Simulation summary

DFT-r2SCAN gives a (101)-oriented Ta2SrSb2O9 surface (space group No. 139) (remark: perhaps lowered by a distortion) a surface energy σ of 0.62 J m⁻².
r²SCAN+rVV10 gives K2LiNbSe4 (space group Fddd) an average volume per atom of 29.7 Å³ per atom.
r²SCAN+rVV10 gives rock salt ZrSe a magnetization M of 0.00 μB/atom.
DFT-PBEsol predicts that Ti4GeN3 (space group No. 194) has a modulus of rigidity of 142 GPa and an elastic modulus (E) of 352 GPa.
DFT-r2SCAN predicts that Ga2Ba3Ge2 (space group No. 71) has a formation energy per atom of -0.68 eV per atom.
DFT-r2SCAN predicts that Ni3LaGe2 (space group No. 194) has a bulk modulus K of 126 GPa.
r²SCAN+rVV10 predicts that Bi3ScS6 (space group P21/m) has a magnetization M of 0.00 μB/atom.
DFT-r2SCAN gives the (201) surface of ThMnCo4 (space group Cmmm) (remark: perhaps lowered by a distortion) a surface energy σ of 1.93 J m⁻².